{"compound": "Ni₃Cu₃Sn₂", "space_group": "R3m, rhombohedral", "system": "at a pressure of 5 GPa", "method": "PBEsol", "average volume per atom [Å^3/atom]": 12.7}
{"compound": "Sc₃AlO₆", "space_group": "R3, rhombohedral", "method": "PBEsol", "remark": "doubtful", "harmonic mean of the directional hole effective masses [m_0]": 1.292}
{"compound": "TiZr3O8", "space_group": "P-4m2", "method": "PBEsol", "average volume per atom [Å^3/atom]": 10.8}
{"compound": "CrWN₂", "space_group": "P3̄m1, trigonal", "method": "MACE-MPA-0 (machine-learned potential)", "ΔE vs. P63/mmc order [meV/atom]": 31.20}
{"compound": "ZrTaC₂", "space_group": "P4/mmm, tetragonal", "system": "+0.8% isotropic strain within the (001) plane", "method": "PBE", "perpendicular strain ε⊥ along the (001) normal [%]": -0.299}
{"compound": "SrPbTi₂O₆", "space_group": "Imm2, orthorhombic", "system": "uniaxially strained by +3% along [001], zero transverse strain", "method": "MACE-MPA-0 (machine-learned potential)", "highest phonon frequency at q = 0 for the cell used in the calculation [cm⁻¹]": 781.0, "energy relative to the unstrained structure [meV/atom]": 5.328, "uniaxial stress (+ tensile, − compressive) [GPa]": 4.118}
{"compound": "WGeSi", "space_group": "Cm", "system": "+3% uniaxial strain along [010]", "method": "AM05", "density of states within about 0.2 eV of the Fermi energy [states/eV per atom]": 0.147}
{"compound": "Ag₂NiSn", "space_group": "Pm, monoclinic", "system": "+2.4% isotropic strain within the (001) plane", "method": "PBE", "maximum first-shell Sn–neighbour separation r_max [Å]": 3.338, "perpendicular strain ε⊥ along the (001) normal [%]": -2.349}
{"compound": "CsCNTe", "space_group": "Pnma, orthorhombic", "method": "MACE-MPA-0 (machine-learned potential)", "remark": "doubtful: it relaxed to a cell whose proportions differ from the given one's by over 8%", "average volume per atom [Å^3/atom]": 35.1}
{"compound": "TaNbCr₂Al₂C₂", "space_group": "P3m1, trigonal", "method": "PBEsol", "density of states within about 0.2 eV of the Fermi energy [states/eV per atom]": 0.517}
{"compound": "KAuO₂", "space_group": "Cmcm, orthorhombic", "method": "HSE06@PBE", "computed E_gap [eV]": 3.20}
{"compound": "Li₂SrTaNbO₇", "space_group": "I4mm, tetragonal", "system": "-2% strain applied along the [001] axis", "method": "MACE-MPA-0 (machine-learned potential)", "average volume per atom [Å^3/atom]": 12.3}